First-principles data

Crystal	Space group	Case	Functional	Remark	Result
HfSnS₃Se	Imm2	-	TASK	doubtful	hole mass (harmonic mean over directions) 0.483 m_e
K4As3PH4	P1	-	r2SCAN meta-GGA	doubtful	hole mass (harmonic mean over directions) 1.712 m_e
Ga₂SSeTe	Cm	-	r2SCAN meta-GGA	-	hole mass (harmonic mean over directions) 0.673 m_e
Ti₂PtS₄Se₂	Cm	-	r2SCAN+D3(BJ)	-	hole mass (harmonic mean over directions) 0.455 m_e
Sn₂PtS₆	C2/m	isolated sheet, 2 layers	r2SCAN+D3(BJ)	-	hole mass (harmonic mean over directions) 0.508 m_e
Sr5TaSb3O15	P3m1	-	GAM	-	hole mass (harmonic mean over directions) 1.657 m_e
CaThBr₆	Pmma	-	DFT-LDA	-	hole mass (harmonic mean over directions) 0.917 m_e
ThNiPb	F-43m	-	r2SCAN+rVV10	doubtful	hole mass (harmonic mean over directions) 0.327 m_e
Ba₂CaCdTi₂Se₈	Pm	-	v2-sregTM	doubtful	hole mass (harmonic mean over directions) 1.141 m_e
CaPS₃	R-3	isolated sheet, 2 layers	r2SCAN+D4	-	hole mass (harmonic mean over directions) 2.454 m_e
BaCaAuO₂Cl	P2/m	-	r2SCAN meta-GGA	-	hole mass (harmonic mean over directions) 2.943 m_e; shear modulus (Hill average) 18.76 GPa; Young's modulus (Hill average) 49.99 GPa; energy of mixing from Ba2AuO2Cl and Ca2AuO2Cl in the R-3m structure 35.60 meV/atom; Poisson's ratio (Hill average) 0.333; longitudinal speed of sound in a polycrystal 3.700 km/s
Na₂MgZrSe₄	P2/m	-	HSE06 hybrid DFT	-	hole mass (harmonic mean over directions) 0.460 m_e